Simulation summary

Compound & Method & Remark & Result \\
\hline
NiGa on ZnO(0001) & r2SCAN meta-GGA & - & specific interfacial energy 1.12 J/m^2 \\
I-42m Cu2CdSnTe4(001) on I4/mmm Rb2CaH4(001) & r2SCAN+rVV10 & - & interfacial work of separation 0.56 J/m^2; shortest interatomic distance across the interface 1.60 Å; dipole-induced potential shift at the interface 2.06 eV \\
Bi(0001) on TiSi2(111) (C49 structure) & r2SCAN+rVV10 & - & interfacial work of separation 0.68 J/m^2; adhesion work (no more than twice the surface energy of the metal) 0.62 J/m^2; Young contact angle θ$_Y$ 0 degrees; interfacial distance 2.41 Å \\
TaN(001) (rock salt type) covered by Sr(111) & r2SCAN+rVV10 & - & interfacial distance 2.62 Å \\
LaNi$_3$ on 6H-SiC(0001) & r2SCAN meta-GGA & - & specific interfacial energy 0.93 J/m^2 \\
graphite contact to 1L α-In$_2$Se$_3$ (octahedral In down) & r2SCAN+rVV10 & - & rigid work of separation 0.304 J/m^2; interlayer distance 3.458 Å; WF of the contact 4.314 eV; vacuum level shift on adding the 2D layer -0.338 eV \\
Fddd Ag2SeO4(001) on Pmn21 Cu2MgSiS4(110) & r2SCAN+rVV10 & - & interfacial work of separation 0.91 J/m^2; shortest interatomic distance across the interface 1.98 Å; dipole-induced potential shift at the interface 0.27 eV \\
tetragonal CdSnP$_2$(110) with a tetragonal InGaP$_2$(100) [zincblende (110)] overlayer & HSE06 hybrid DFT & not checked against measurements & barrier height for holes going from InGaP$_2$ to CdSnP$_2$ -0.05 eV; barrier height for electrons going from CdSnP$_2$ to InGaP$_2$ 0.54 eV \\
Al-terminated 211 MAX-structured Ti$_2$AlN(0001) covered by Cr(110) & r2SCAN+rVV10 & - & interfacial work of separation 3.60 J/m^2; adhesion work (no more than twice the surface energy of the metal) 3.60 J/m^2; Young contact angle θ$_Y$ 81 degrees; interfacial distance 2.20 Å \\
rutile IrO$_2$(100) with a cubic SrTiO$_3$(110) (distorted by relaxation) overlayer & r2SCAN+rVV10 & it rests on a soft mode; an idealized interface; this method failed its lab check & reciprocal of the relaxed-ion interface capacitance per unit area 2.1 m²/F; extra SiO₂-equivalent thickness with electronic and lattice screening 0.7 Å \\
ZrO$_2$(001) (baddeleyite type) covered by Ag(001) & r2SCAN+rVV10 & - & interfacial distance 2.00 Å \\
pyrochlore La$_2$Zr$_2$O$_7$(110) with a half-Heusler TaRuSb(110) overlayer & r2SCAN+rVV10 with HSE06 band edges & - & barrier height for holes going from TaRuSb to La$_2$Zr$_2$O$_7$ 3.37 eV; barrier height for electrons going from La$_2$Zr$_2$O$_7$ to TaRuSb -0.93 eV \\
PtSn on AlN(0001) & r2SCAN with HSE06 band edges & this method failed its lab check & electron barrier height 2.94 eV; hole barrier height 2.67 eV \\
LaScO$_3$/La$_{0.5}$Y$_{0.5}$Sc$_{0.5}$In$_{0.5}$O$_3$ heterostructure, pseudomorphic on KTaO$_3$(001) & a dielectric-dependent hybrid + SOC & - & barrier height for holes going from LaScO$_3$ to La$_{0.5}$Y$_{0.5}$Sc$_{0.5}$In$_{0.5}$O$_3$ 0.008 eV; calculated band gap E$_g$ of LaScO$_3$ 6.200 eV; calculated band gap E$_g$ of La$_{0.5}$Y$_{0.5}$Sc$_{0.5}$In$_{0.5}$O$_3$ 6.422 eV \\
Pt(110) contact to 1L PdSe$_2$ & r2SCAN+rVV10 & - & rigid work of separation 1.904 J/m^2; interlayer distance 2.024 Å; WF of the contact 5.371 eV; vacuum level shift on adding the 2D layer -0.478 eV \\
TiSi$_2$(111) (C54 type) covered by Ir(111) & r2SCAN+rVV10 & - & interfacial distance 1.58 Å \\
zinc-blende AlSb(110) with a zinc-blende ZnTe(110) overlayer & HSE06 hybrid DFT & this method missed its lab check & barrier height for electrons going from AlSb to ZnTe 0.04 eV \\
trigonal La$_2$O$_3$(0001) with a tetragonal Nb$_3$Si$_2$(110) overlayer & r2SCAN+rVV10 & - & shortest interatomic distance across the interface 2.10 Å; dipole-induced potential shift at the interface 2.32 eV \\
β-YF3-structured YF$_3$(001) covered by Ce(001) & r2SCAN+rVV10 with HSE06 band edges & - & electron barrier height 2.62 eV \\
crystalline AlRu on an a-Al$_2$O$_3$ substrate, with 4.5 O/nm² at the interface & r2SCAN meta-GGA & a learned potential made the glass; this method failed its lab check & effective work function of the metal on the dielectric 4.502 eV \\
orthorhombic GeS(100) with a tetragonal KN$_3$(112) overlayer & r2SCAN+rVV10 & - & interfacial work of separation 0.29 J/m^2; shortest interatomic distance across the interface 2.50 Å; dipole-induced potential shift at the interface -0.38 eV \\
Fm-3m PtIn2(111) on Fm-3m BaF2(111) & r2SCAN+rVV10 & this method failed a lab check: work of separation & interfacial work of separation 0.63 J/m^2 \\
Mg0.1875Zn0.8125O/ZnO on Mg0.1875Zn0.8125O(0001) & HSE06 + SOC & - & barrier height for electrons going from Mg$_{0.1875}$Zn$_{0.8125}$O to ZnO -0.269 eV; calculated band gap E$_g$ of Mg$_{0.1875}$Zn$_{0.8125}$O 2.857 eV; calculated band gap E$_g$ of ZnO 2.472 eV \\
P63/mmc Ru(10-10) on F-43m TaRuSb(110) & r2SCAN+rVV10 & - & shortest interatomic distance across the interface 2.45 Å; dipole-induced potential shift at the interface 0.66 eV \\
anti-CdI2-structured Ta$_2$C(01$\bar{1}$2) covered by La(111) & r2SCAN+rVV10 & - & interfacial work of separation 3.00 J/m^2; adhesion work (no more than twice the surface energy of the metal) 1.70 J/m^2; Young contact angle θ$_Y$ 0 degrees; interfacial distance 2.18 Å \\
tetragonal Hf$_3$Te$_2$(001)/tetragonal PtS(110) & r2SCAN+rVV10 with HSE06 band edges & this method failed a lab check: a barrier's change between two metals on one substrate & electron barrier height 1.06 eV; hole barrier height 0.51 eV \\
P-4m2 AlInP2(100) [zincblende (110)] on R-3m Sb2Te2Se(0001) & r2SCAN+rVV10 & - & interfacial work of separation 0.26 J/m^2; shortest interatomic distance across the interface 3.21 Å; dipole-induced potential shift at the interface 0.35 eV \\
LaRu$_2$ on AlP(001) & r2SCAN meta-GGA & - & specific interfacial energy -0.99 J/m^2 \\
P42/mnm MgF2(100) on Pm-3m Mg3NF3(100) & r2SCAN+rVV10 with HSE06 band edges & - & barrier height for holes going from MgF$_2$ to Mg$_3$NF$_3$ -3.66 eV; barrier height for electrons going from Mg$_3$NF$_3$ to MgF$_2$ 0.49 eV \\
I-42m Cu2CdSnS4(103) on Pna21 CdP2(100) & r2SCAN+rVV10 with HSE06 band edges & - & barrier height for holes going from Cu$_2$CdSnS$_4$ to CdP$_2$ -0.13 eV; barrier height for electrons going from CdP$_2$ to Cu$_2$CdSnS$_4$ -1.17 eV \\
YRh$_5$ on 4H-SiC(0001) & r2SCAN with HSE06 band edges & this method failed its lab check & electron barrier height 1.39 eV; hole barrier height 1.75 eV \\
rock-salt LaBi(100)/tetragonal InGaP$_2$(112) [zincblende (110)] & r2SCAN+rVV10 with HSE06 band edges & this method failed a lab check: a barrier's change between two metals on one substrate & electron barrier height 0.76 eV; hole barrier height 1.02 eV \\